r2SCAN run on cubic Sc12Ni6In (Im-3) finished: NN Ni–Ni separation = 2.32 Å, minimum scandium–nickel bond distance d_min = 2.45 Å, minimum scandium–indium bond distance d_min = 3.19 Å
r2SCAN run on Ti2FeGe2 (C2/m) finished: minimum iron–germanium bond distance d_min = 2.29 Å, minimum titanium–germanium bond distance d_min = 2.61 Å, minimum titanium–iron bond distance d_min = 2.62 Å